[rVV10] HfPd3Te7Se [#156], Pd-site Pt (site 3 of 3), 1 in every 9 substituted: density of electronic states g(E) within roughly 0.4 eV on either side of the Fermi level = 0.475 states/eV per atom
[DFT (r2SCAN)] SrMo2Si2C [P4/mmm], neutral Si vacancy, 24-atom cell: average outward relaxation of the first-neighbor shell around the defect = 0.105 Å, maximum host-atom displacement = 0.134 Å
[MACE-MPA-0 (machine-learned potential)] YAu2Al2 [#139]: compression modulus = 97 GPa
[hybrid DFT (HSE06)] thallium astatide [#225], neutral At monovacancy, in the thallium-rich limit, using a cell of 32 atoms (remark: doubtful: it includes the strain energy of another functional's geometry): defect formation energy = 1.18 eV
[hybrid DFT (HSE06)] SrHN [Cmcm], (001) surface, 13.6 Å film: calculated minimum vertical band gap = 2.348 eV
[DFT (PBEsol)] W6Mo [C2/m], (110) surface, 8.7 Å film: work function Φ = 4.65 eV
[DFT (r2SCAN)] TiNbMo2N4 [#187], neutral Nb monovacancy, 32-atom supercell: density of electronic states g(E) within roughly 0.4 eV on either side of the Fermi level = 0.508 states/eV per atom
[hybrid DFT (HSE06)] LaZn5Ga2 [#71], (010) facet, film thickness 14.1 Å: calculated band-gap energy = 0.00 eV
[DFT (PBEsol)] Mg5Ta3N8 [#166]: density of electronic states g(E) within roughly 0.4 eV on either side of the Fermi level = 0.151 states/eV per atom
[DFT-LDA] SnWMoS6, atomically thin sheet: electron affinity = 5.68 eV
[DFT-LDA] Hf3ZrS8 [R-3m], sheet, 1 layer: calculated band-gap energy = 1.08 eV
[MACE-MPA-0 (machine-learned potential)] CdZn2S3 [Cm], Al substituting for Cd (site 2 of 2), 1 in 6: substitution energy E_sub = -1.01 eV